Simulation summary

* RbFe2Se3 (space group Cmcm, No. 63), cell parameters taken from CsFe2Se3: DFT-PBE (remark: doubtful) average nearest-neighbor distance 2.597 angstrom, avg. NN distance at the Rb site (10 neighbors) 3.856 angstrom
* beta-silicon nitride, +2.4% equibiaxial strain in (0001), other strain components zero: DFT-PBEsol average nearest-neighbor distance 1.761 angstrom, shortest N–neighbor distance in the first coordination shell 1.760 angstrom, distance from N to its farthest first-shell neighbor 1.774 angstrom